DFT results

the oxygen monovacancy in the near-interface region of HfO$_{2}$/SiO$_{2}$ on (001) Si$_{0.75}$Ge$_{0.25}$ under Si-matched in-plane strain (0.1 Å into the amorphous SiO2 from interface 1, the upper (001) face of Si0.75Ge0.25 against SiO2, at a site bonded to 2 Si, Fermi level at the VBM of Si0.75Ge0.25, against O2 molecules) was studied in HISS (remark: one site in one model; not checked against measurements), where its formation energy, charge state 0 equals 4.88 eV, its formation energy, charge state -1 equals 8.03 eV and its formation energy, charge state -2 equals 9.62 eV.
Within PBE0-D3(BJ)//ωB97X-D3(BJ), the gas-phase dissociative electron attachment e⁻ + CF3C≡CF → C3F3 + F⁻ (parent molecule: tetrafluoropropyne) (remark: not checked against measurements) is found to have a minimum energy thermochemically required for the reaction at 0 K of 1.47 eV.
the cleavage of surface-bound acetylacetonate into adsorbed CH$_{3}$C(O)CHC(CH$_{2}$)O and one hydrogen adatom on the (0001) face of Ru (acac: acetylacetonate) was studied in harmonic transition-state theory on rev-vdW-DF2 (remark: this method missed its lab check on barriers), where its log10(k$_{f}$/s⁻¹) at 200 °C equals 12.0, its log10(k$_{f}$/s⁻¹) at 300 °C equals 12.2, its log10(k$_{f}$/s⁻¹) at 400 °C equals 12.4 and its log10(k$_{rev}$/s⁻¹) at 300 °C, per site at unit coverages equals 6.5.
Within r²SCAN, off-center O on Si's site in VSi2 in P6222 (remark: not checked against measurements) is found to have a defect formation energy relative to the lowest-energy O site at the V-rich limit where a native defect becomes spontaneous of 0.00 eV, a defect formation energy relative to the lowest-energy O site at the Si-rich limit where a native defect becomes spontaneous of 3.05 eV and a relative formation energy of O (most stable site = 0) at chemical potentials midway between the two limits of 0.42 eV.
Within RPBE//r2SCAN+rVV10, the etch step CH3Cl(g) → CH3 (on 1 O) + Cl (on 1 Ti) (CH3Cl breaking its C-Cl bond) on bare rutile TiO2(110) (1.15 nm² cell) (remark: not checked against measurements; sensitive to the slab's thickness) is found to have a binding energy of the reactant on the surface before reaction (negative if bound) of 0.05 eV and a reaction energy with the separated reactants as the zero of energy of -0.37 eV.
a single Zn interstitial in low-density amorphous SiO$_{2}$ (ensemble mean over amorphous models, lowest-energy site in each) was studied in DD-PBE0 on r2SCAN geometries (remark: not checked against measurements; the glass is a bond-switching model), where its (+2/0) charge transition level above the VBM equals 5.39 eV.
gaseous TiF2 (name: titanium difluoride) was studied in r2SCAN-D4//ωB97X-D3(BJ) (remark: not checked against measurements), where its adiabatic IP equals 7.87 eV, its EA_vert equals 0.82 eV, its EA_adiab equals 0.83 eV and its anion vertical electron detachment energy (VEDE) equals 0.97 eV.
the reaction Co(Cp)* + H* → Co* + CpH* on Co(0001) was studied in harmonic transition-state theory on r2SCAN+rVV10//rev-vdW-DF2 (remark: the same calculation in rev-vdW-DF2 missed its lab check on barriers; only an estimate, as no saddle converged), where its log10 of the forward rate coefficient in s⁻¹ per surface site at 200 °C, for unit coverages of the reactants equals -2.5, its log10 of the forward rate coefficient in s⁻¹ per surface site at 300 °C, for unit coverages of the reactants equals 0.0, its log10 of the forward rate coefficient in s⁻¹ per surface site at 400 °C, for unit coverages of the reactants equals 1.8 and its log10(k$_{rev}$/s⁻¹) at 300 °C, per site at unit coverages equals 7.3.
cleavage of adsorbed cyclo[CH(SiH)CHCHCHCH] into adsorbed cyclopentadienyl and adsorbed SiH on the Si-terminated Mo$_{3}$Si(110) surface was studied in harmonic transition-state theory on r2SCAN+rVV10//rev-vdW-DF2 (remark: the same calculation in rev-vdW-DF2 missed its lab check on barriers), where its log10(k$_{f}$/s⁻¹) at 200 °C equals 6.1, its log10(k$_{f}$/s⁻¹) at 300 °C equals 7.2, its log10(k$_{f}$/s⁻¹) at 400 °C equals 8.0 and its log10(k$_{rev}$/s⁻¹) at 300 °C, per site at unit coverages equals 5.6.
gaseous Pd(triaz)2 (triaz: 1,3-diisopropyltriazenido) was studied in ωB97M-V//PBE0-D3(BJ), where its ground-state spin multiplicity equals 1.
Within ωB97M-V//PBE0-D3(BJ), the gas-phase reaction W(NtBu)2(NH2)2 → W(NtBu)2(NH2) + NH2 (remark: not checked against measurements) is found to have a DH_298 (bond dissociation enthalpy) of 393.2 kJ/mol, a Gibbs free energy change of the reaction at 298 K and 1 bar of 343 kJ/mol, a Gibbs free energy change of the reaction at 500 K and 1 bar of 309 kJ/mol and a Gibbs free energy change of the reaction at 700 K and 1 bar of 276 kJ/mol.
Within HSE06+rVV10 on r2SCAN+rVV10 geometries, one Sn atom on a perfect hexagonal SiO$_{2}$ bilayer sheet without a substrate (adsorption minimum, periodically repeated 84-atom sheet) is found to have a highest occupied molecular orbital (HOMO) energy with respect to the vacuum on the atom's side of the sheet of -4.39 eV and a lowest unoccupied eigenvalue aligned to the electrostatic vacuum potential on the atom's side of -2.83 eV.